Calculated properties

## Pb$_3$Zr$_2$HfO$_9$ (P3m1)
AM05 results
computed lowest direct bandgap: 3.109 eV

## Cd$_2$PdPtH$_8$ (C2/m), on the lattice of Ca2PdPtH8
HSE12+SOC results
computed lowest direct bandgap: 3.087 eV

## BaLaZnNbO$_6$ (P1)
hybrid DFT (HSE06) results
computed lowest direct bandgap: 4.961 eV
Voigt–Reuss–Hill shear modulus: 60.24 GPa
E$_{VRH}$: 158.4 GPa
Poisson's ratio (Voigt–Reuss–Hill average): 0.315
longitudinal sound speed in the polycrystalline material: 5.779 km s⁻¹
transverse elastic wave velocity in the polycrystal: 3.006 km s⁻¹

## Ag$_2$GeS$_2$Te (Cmc2$_1$), +4.5% shear strain between [010] and [001]
hybrid DFT (HSE06) results
computed lowest direct bandgap: 1.393 eV
strain energy: 2.524 meV per atom
τ: 0.699 GPa

## Al$_2$B$_4$As$_3$Sb$_3$ (P3m1)
CAM-B3LYP+SOC results
computed lowest direct bandgap: 3.679 eV

## YWN$_3$ (Ama2)
DFT (LDA) results
computed lowest direct bandgap: 1.657 eV

## In$_2$Al$_2$N$_3$P (Cm), +1.5% uniaxial strain along [001], other dimensions held
HSE03 results
computed lowest direct bandgap: 0.301 eV
strain energy: 2.350 meV per atom
σ (uniaxial, tension positive): 3.375 GPa

## Ca2ScTaO6 (I4/m)
hybrid DFT (HSE06) results
computed lowest direct bandgap: 5.265 eV

## LuGa$_3$Al$_2$P$_6$ (P3m1)
DFT (r2SCAN) results
computed lowest direct bandgap: 1.732 eV

## Al$_3$PAs$_2$ (P3m1), +2.4% biaxial strain in the (0001) plane
DFT-PBEsol results
computed lowest direct bandgap: 1.661 eV

## rhombohedral perovskite lanthanum gallate, +3.6% uniaxial strain along [1-100]
hybrid DFT (HSE06) results
computed lowest direct bandgap: 5.294 eV
experimental value: unstrained LaGaO3 (orthorhombic perovskite, Pnma): band gap 4.4 eV

## Rb2InBiI6 (R3), at 1 GPa
hybrid DFT (HSE06) results
computed lowest direct bandgap: 1.278 eV